Calculations on CaTi2O5 (space group Pnma) with r²SCAN yield a G of 45 GPa and a Young modulus of 118 GPa.

With r²SCAN, we obtain for Zr4GaC3 (space group P6_3/mmc) a G of 125 GPa and a Young modulus of 301 GPa.

Calculations on BaBeO2 (space group Cmce) with r2SCAN+rVV10 yield a G of 39 GPa and a Young modulus of 104 GPa.

Calculations on Ru7Nb3O20 (space group P21/m) with r²SCAN yield a G of 95 GPa and a Young modulus of 251 GPa.

Calculations on ScSiTeSe2 (space group P-1) with r2SCAN+rVV10 yield a G of 18 GPa and a Young modulus of 44 GPa.

Calculations on Li2Al2TiSi3O12 (space group P2_1) with r²SCAN yield a G of 35 GPa and a Young modulus of 91 GPa.

Calculations on Ni5AlTe2 (space group I4/mmm) with GGA-PBEsol yield a G of 43 GPa and a Young modulus of 109 GPa.

Calculations on CsCu3Sc12Ge3Te12 (space group P-62m) with r²SCAN yield a G of 16 GPa and a Young modulus of 41 GPa.

Calculations on ZrGeSi (space group Cmcm) with GGA-PBEsol yield a G of 91 GPa and a Young modulus of 221 GPa.

With r²SCAN, we obtain for MnCo (space group P4mm) a G of 88 GPa and a Young modulus of 217 GPa.

With r2SCAN+rVV10, we obtain for Sb4Se3 (space group R-3m) a G of 21 GPa and a Young modulus of 52 GPa.

With r2SCAN+rVV10, we obtain for Cu2ReCl6 (space group R-3) a G of 12 GPa and a Young modulus of 31 GPa.

Calculations on W2Sb4O13 (space group P1) with r2SCAN+U yield a G of 45 GPa and a Young modulus of 110 GPa.

With r²SCAN, we obtain for BaPtO2 (space group Pnma) a G of 27 GPa and a Young modulus of 71 GPa.

With r²SCAN, we obtain for Li10Mg3Zn7N10 (space group P-4m2) a G of 94 GPa and a Young modulus of 224 GPa.

Calculations on Pt7Te (space group I4/mmm) with r2SCAN+rVV10 yield a G of 47 GPa and a Young modulus of 123 GPa.

Calculations on Li3Pd2 (space group I4/mmm) with r2SCAN+D4 yield a G of 25 GPa and a Young modulus of 65 GPa.

With r²SCAN, we obtain for Mg2PCl (space group I-42d) a G of 9 GPa and a Young modulus of 24 GPa.

With r²SCAN, we obtain for Ga27As25N2 (space group P1) a G of 49 GPa and a Young modulus of 121 GPa.

With r²SCAN, we obtain for Rh2In3Sb (space group I-4m2) a G of 43 GPa and a Young modulus of 114 GPa.

With r2SCAN+rVV10, we obtain for AuGaF8 (space group P-1) a G of 18 GPa and a Young modulus of 43 GPa.

Calculations on Ca3AgSi3 (space group C2/m) with r²SCAN yield a G of 41 GPa and a Young modulus of 101 GPa.

With r2SCAN+U, we obtain for Cu3MoO4 (space group P-1) a G of 27 GPa and a Young modulus of 75 GPa.

Calculations on Au7GeTcSb7F48 (space group P1) with r2SCAN+rVV10 yield a G of 8 GPa and a Young modulus of 21 GPa.

With r²SCAN, we obtain for TiPt6Sn (space group R-3m) a G of 80 GPa and a Young modulus of 215 GPa.

With r²SCAN, we obtain for Ta4AsS (space group P4mm) a G of 76 GPa and a Young modulus of 187 GPa.

Calculations on TaWTcC2N (space group P3m1) with r²SCAN yield a G of 272 GPa and a Young modulus of 657 GPa.

Calculations on Mg3SnTe2I4 (space group R-3m) with r2SCAN+rVV10 yield a G of 13 GPa and a Young modulus of 32 GPa.

Calculations on ThFe3Hg2 (space group P6/mmm) with r²SCAN yield a G of 35 GPa and a Young modulus of 95 GPa.

With r2SCAN+rVV10, we obtain for ZrSi3S8 (space group P2_1/c) a G of 14 GPa and a Young modulus of 35 GPa.

With r²SCAN, we obtain for Mg10Hg2B18O39 (space group Cm) a G of 84 GPa and a Young modulus of 219 GPa.

Calculations on Zr2Ru5Ga2 (space group Cmcm) with r²SCAN yield a G of 85 GPa and a Young modulus of 226 GPa.